crystal  symmetry  experimental value  method  remark  formation enthalpy [eV atom⁻¹]
ZrMoN2  P4/mmm, #123  -  RPBE  doubtful: it includes the strain energy of another functional's geometry  -0.91
FeCoPt  I4mm  -  PET-OMat-S (machine-learned potential)  -  -0.08
low quartz (SiO2)  -  formation enthalpy -910.9 kJ/mol (low quartz (α-quartz), 298 K)  PBE  doubtful: it includes the strain energy of another functional's geometry  -2.76
ScBN2  P-3m1, #164  -  rev-vdW-DF2  doubtful  -0.27
Sr2FeOsO6  P4/mmm  -  PBE  -  -1.88
Mg2Mn3O8  C2/m, #12  -  WC  -  -2.28
ordered Sr0.5Ca0.5NbO3  P4/mmm, #123  -  PBEsol  doubtful: it includes the strain energy of another functional's geometry  -2.98
Al3NPAs  P3m1, #156  -  PBEsol  doubtful: it includes the strain energy of another functional's geometry  -0.53
ScGaO3  R32, #155  -  PBEsol  doubtful: it includes the strain energy of another functional's geometry  -2.73
sodalite-type MgO  -  MgO (periclase): formation enthalpy -143.81 kcal/mol (single crystal, 298.15 K, macrocrystal)  PBE+D4  -  -2.56
SrAgSeF  P4/nmm, #129  -  r²SCAN  doubtful: it includes the strain energy of another functional's geometry  -2.25
HfNb5N6  R32, #155  -  PW91  doubtful: it includes the strain energy of another functional's geometry  -1.45